Formula & Symmetry & Case & Functional & Remark & Result \\
\hline
cotunnite-type calcium fluoride & - & fluorine self-interstitial, under the most favorable growth conditions for the defect & r2SCAN with HSE06 band edges & - & midgap formation energy 0.00 eV \\
Sr$_{4}$PaN$_{4}$ & C2/m & - & HSE06 & - & calculated band gap 1.39 eV \\
Ba$_{3}$Ga$_{2}$Sb$_{4}$ & C2/m & hole transport & HSE06 + spin-orbit coupling & - & thermoelectric power (TEP) at 600 K with doping of 1e+18 per cubic centimetre -3 μV/K; thermoelectric power (TEP) at 600 K with doping of 1e+20 per cubic centimetre 6 μV/K \\
BaMg11 & I41/amd & - & r²SCAN & - & mean Bader charge on magnesium atoms -0.10 e \\
Sr$_{5}$Ni$_{2}$Sb & I4/mcm & - & r²SCAN & - & nickel electric field gradient (V$_{zz}$) 1.90 ×10²¹ V/m²; electric field gradient asymmetry η at the nickel nucleus 0.33; abs(C$_{Q}$) for Ni 7.46 MHz; highest nuclear quadrupole resonance frequency of nickel 3.80 MHz; antimony electric field gradient (V$_{zz}$) 4.78 ×10²¹ V/m²; electric field gradient asymmetry η at the antimony nucleus 0.00 \\
CrF$_8$K$_2$Rb & P2/m, No. 10 & - & r2SCAN+U shifted to the HSE06 gap & - & long-wavelength limit of the optical refractive index n$_{∞}$ 1.51; electronic part of the relative permittivity (ε$_{el}$) 2.30; real part of the complex refractive index at 589 nm 1.54; optical anisotropy Δn in the long-wavelength limit 0.141; birefringence at a wavelength of 589 nm 0.173; constringence 28 \\
C40 vanadium disilicide & P6$_{4}$22 & - & r2SCAN + spin-orbit coupling & - & magnetic anisotropy energy density 0.025 MJ/m³; anisotropy energy E$_{ani}$ 0.0059 meV per magnetic atom \\
Li$_{2}$AgRuF$_{8}$ & Cmmm & - & r2SCAN shifted to the HSE06 gap & - & real part of the complex refractive index at 589 nm 1.98 \\
HgI2 on GeBi2Te4 & - & - & r2SCAN+rVV10 & - & interface dipole (ID) 0.027 eV \\
tetragonal NbP (103)/rhombohedral GeSb$_{2}$Te$_{4}$ (0001) contact & - & - & r2SCAN+rVV10 with HSE06 band edges & this method failed a lab check: a barrier's change between two metals on one substrate & barrier height Φ$_{Bn}$ -0.08 eV; barrier height Φ$_{Bp}$ 0.20 eV \\
ZnSe/ZnTe$_{0.3125}$S$_{0.6875}$ heterostructure grown on GaAs(001) & - & - & HSE06 + spin-orbit coupling & the hole barrier from the first layer into the second missed its lab check & barrier height for electrons going from ZnSe to ZnTe0.3125S0.6875 0.208 eV \\
TiSnO$_{4}$ & Cm & chlorine on the oxygen site, 2a (0.12, 0, 0.78), allowed μ$_{i}$ giving the lowest defect ΔH$_{f}$ & r2SCAN with HSE06 band edges & further charges may be stable & midgap formation energy 0.65 eV \\